Computed values

r2SCAN meta-GGA predicts that tetragonal ordered Al$_{0.5}$In$_{0.5}$ (space group P4/mmm, tetragonal) (+4.5% uniaxial strain along [001]) has a volume per atom of 21.4 Å3/atom.